First-principles data

Crystal  Space group  Case  Functional  Remark  Result
hexagonal SrPtAs  #194  [1$\bar{1}$00] axis strained uniaxially by -2.4%  PET-OMat-S (machine-learned potential)  -  lowest optical phonon at the zone centre (negative if imaginary) 46.02 cm⁻¹
tetragonal La$_{2}$NiSiO$_{6}$  #123  -  WC  not the ground state  calculated band gap 0.00 eV